SnTlIn2Ti12 (P-6m2), +1.5% uniaxial strain along [0001] | DFT (PBEsol) | D(E) averaged from about 0.4 eV below to about 0.4 eV above EF 1.216 states/eV per atom | elastic strain energy 2.385 meV atom⁻¹ | uniaxial normal stress (compression negative) 2.847 GPa
MoVLa2N4 (P-6m2), +3% biaxial strain in the (0001) plane | DFT (PBEsol) | V/N 12.5 Å³ per atom
MoSTe (R3m), -2.4% biaxial strain in the (0001) plane, other dimensions held | rev-vdW-DF2 (remark: without LO-TO splitting) | ω_max(Γ) 415 cm⁻¹
Cr2OTeBr2 (Pmm2) | rev-vdW-DF2 | V/N 23.9 Å³ per atom